Simulation summary

DFT-HSE06 run on monoclinic SnCuSbSe₃ (#11), neutral Snᵢ defect, supercell size: 24 atoms finished: theoretical largest gap near E_F = 0.271 eV, theoretical HOMO-LUMO gap = 0.000 eV
DFT-HSE06 run on orthorhombic IrNb₈ (#69), (010)-oriented surface, 9.7 Å thick film finished: density of electronic states g(E) within roughly 0.2 eV on either side of the Fermi level = 0.708 states/eV per atom